First-principles data

When a complex of a N vacancy and a Mg dopant on a Si site in beta-silicon nitride (#176) (charge 0, spin 1/2, on the N site with 3 Si at a mean 1.73 Å, about Cs symmetry, nucleus: N with 3 Si at 1.69 to 1.77 Å, 4.64 Å from the atom with the most spin) is calculated with r2SCAN on HSE06 geometries (remark: this charge is never the stable one), the ¹⁴N quadrupole coupling constant e²qQ/h is -1.92 MHz and the Voronoi spin population of the atom is 0.048 electrons.
When a silicon–nitrogen divacancy in sinoite (disilicon dinitride oxide) (charge +1, spin 1, about C1 symmetry, nucleus: N with 1 N at 1.40 Å and 2 Si at 1.87 to 1.93 Å, 3.67 Å from the atom with the most spin) is calculated with r2SCAN on HSE06 geometries, the ¹⁴N quadrupole coupling constant e²qQ/h is 4.21 MHz and the Voronoi spin population of the atom is 0.402 electrons.
When a Ga vacancy in wurtzite gallium(III) nitride (#186) (charge -1, spin 1, about Cs symmetry, nucleus: N with 3 Ga at 1.86 to 1.87 Å, 3.48 Å from the atom with the most spin, mean of 2 alike) is calculated with r2SCAN on HSE06 geometries, the ¹⁴N quadrupole coupling constant e²qQ/h is -1.58 MHz and the Voronoi spin population of the atom is 0.106 electrons.
When the N self-interstitial in wurtzite aluminum nitride (charge +2, spin 1/2, about C1 symmetry, nucleus: N with 1 N at 1.19 Å and 2 Al at 1.95 to 1.99 Å, part of the defect, 1.19 Å from the atom with the most spin) is calculated with r2SCAN on HSE06 geometries, the ¹⁴N quadrupole coupling constant e²qQ/h is 4.80 MHz and the Voronoi spin population of the atom is 0.267 electrons.
We ran PBEsol on HSE06 geometries on a vacancy of B next to interstitial H in h-BN (P63/mmc) (at the measured lattice, charge 0, spin 1, about C2v symmetry, nucleus: N with 3 B at 1.44 to 1.45 Å, 2.36 Å from the atom with the most spin, mean of 2 alike, the higher in isotropic coupling's size of 2 such) (remark: the sign means little, as η is near 1) and found that its ¹⁴N quadrupole coupling constant e²qQ/h is 0.37 MHz.